First-principles data

A Zn atom (neighbours O at 1.93, 1.95, 2.18 and 2.19 Å; H at 1.90 Å; nearest metal In at 2.76 Å; 1.9 Å from the defect) at an O vacancy holding two H (charge +2; as one H on metal and a hydroxyl; the missing O was bonded to 3 In and 1 Zn; nearest metals Zn at 1.9 Å, In at 2.1 Å, In at 2.2 Å, In at 2.4 Å and In at 3.6 Å) in a-InGaZnO (In:Ga:Zn = 4:1:1) was studied in r2SCAN (remark: such values missed their lab check; a learned potential made the glass), where its ⁶⁷Zn NQCC (C_Q) equals 29.1 MHz and its electric-field-gradient (EFG) asymmetry η equals 0.69. the reaction [ReO₃F(H₂O)₂] + HF ⇌ [ReO₂F₂(OH)(H₂O)] + H₂O in aqueous solution was studied in r2SCAN-D4/SMD//B3LYP-D4 with no outer waters (remark: not checked against measurements, and ωB97M-V/SMD's mean absolute error on binding constants is 8.1 log units), where its log Keq at 25 °C equals -1.5. Within PBEsol on HSE06 geometries, Al on Si's site next to Ga on Si's site in diamond cubic Si [Fd-3m] (charge -1, spin 1/2, about C3v symmetry, nucleus: Si with 4 Si at 2.35 to 2.36 Å, 7.85 Å from the atom with the most spin, mean of 3 alike) is found to have a Voronoi spin population of the atom of 0.010 electrons. A Si atom (bonded to 4 O at 1.56 to 1.88 Å; 2.9 Å from the defect's centre; 4.9 Å into the amorphous SiO2 from the interface) at an O vacancy (charge +2; 4.4 Å into the amorphous SiO2 from the interface) in a stack of SiO₂ on InGaZnO₄ (both amorphous, model 2) was studied in HSE06 (remark: one small model of the interface; not converged with the cell's size), where its Si IAO charge (ground state) equals 1.84 e. Within r2SCAN+rVV10//rev-vdW-DF2, cod adsorbed on Ir(111) (cod: 1,5-cyclooctadiene) (remark: the same calculation in rev-vdW-DF2 missed its lab check on binding energies) is found to have a harmonic free energy of adsorption at 10 Pa and 200 °C of -1.10 eV, a harmonic free energy of adsorption at 10 Pa and 300 °C of -0.80 eV and a harmonic free energy of adsorption at 10 Pa and 400 °C of -0.49 eV. Within r2SCAN-D4/SMD//B3LYP-D4, the breaking of the Y-O bond in a cluster model of Y₂O₃, Y(OH)F(H₂O)-OY(OH)₂(H₂O), on reaction with HF₂⁻ in the aqueous phase (plus 3 explicit H2O, etchant conc. 1 M, route beginning with attachment of the incoming group to the metal) (remark: this method missed its lab check; no saddle was found, so a constrained structure stands in for it; includes the metal's uptake of water; the metal may hold too few waters; forms with a further bridge, which can be much lower, were left out) is found to have a G(TS3, Y-O breaking) − ΣG(isolated reactants) at 25 °C of -97.2 kJ mol⁻¹. WOCl adsorbed on Si-terminated tetragonal WSi2(112) was studied in detailed balance with unit sticking on r2SCAN+rVV10//rev-vdW-DF2 (remark: the same calculation in rev-vdW-DF2 missed its lab check on binding energies), where its common logarithm of the desorption rate coefficient k_des in s⁻¹ at 200 °C equals -47.3, its common logarithm of the desorption rate coefficient k_des in s⁻¹ at 300 °C equals -35.8 and its common logarithm of the desorption rate coefficient k_des in s⁻¹ at 400 °C equals -27.8. The removal of one surface atom as TiF4(g) on TiN(111), with a full layer of O in the places of the next N, after adsorbing 9.7 F per nm² (0.93 nm^2 surface supercell) was studied in RPBE//r2SCAN+rVV10 (remark: not checked against measurements; a rebuilt layer, which a real surface needn't reach; an upper bound), where its E_removal (easiest site found, any ligands from the surface) equals -0.12 eV. Within RPBE//rev-vdW-DF2, the elementary step HCl* → Cl* + H* on I/Rh(111) (I precoverage 6.0 nm⁻²) (cell cross-section 1.01 nm^2) (remark: it binds differently on the clean surface; the clean surface's value is doubtful) is found to have a ΔEa,app (covered − clean), with gas-phase reference states of 0.29 eV. Within optB88-vdW//rev-vdW-DF2, the reaction OH* → H* + O* on Ru(0001) precovered with 7.9 O per nm² (1.02 nm² cell) (remark: the same calculation in rev-vdW-DF2 missed its lab check on clean surfaces' barriers) is found to have an intrinsic activation energy of the surface step, from the adsorbed reactant of 1.31 eV, a reverse barrier height, Eb,rev, from products at infinite separation on the surface of 1.15 eV and a ΔEa,app (covered − clean), with gas-phase reference states of 0.89 eV. A C atom (bonded to 2 H and C; one of 2 alike) of gaseous ethylene (C2H4) (isolated molecule) was studied in r2SCAN ΔSCF on r2SCAN+rVV10 geometries, where its C 1s BE (vs. E_vac, one-point calibration to experiment) equals 290.83 eV, its ΔEB(C 1s) relative to C bound to 4 H in CH₄(g) equals -0.01 eV, its ΔBE_initial(C 1s) vs. C bonded to 4 H in CH₄(g) equals 0.60 eV and its final-state component ΔE_final of the C 1s shift from C bonded to 4 H in CH₄ gas equals -0.61 eV. Ag_4 cluster on an h-BN monolayer (unreacted adsorbed state) was studied in HSE06+D3(BJ)//r2SCAN+rVV10 (remark: the same calculation in r2SCAN+rVV10 missed its lab check), where its energy of the heaped or upright form less the flat-lying form equals -0.07 eV.